cubic ScWMo$_2$ (No. 225) / DFT-r2SCAN (remark: with most of the surface rearranged) / elongation of the equilibrium morphology 1 / particle flatness (Wulff model) 1 / mean specific surface energy of the Wulff polyhedron 2.33 J/m² / energy of formation for a particle 5 nanometres in size 0.432 eV per atom / Wadell sphericity of the Wulff polyhedron 0.98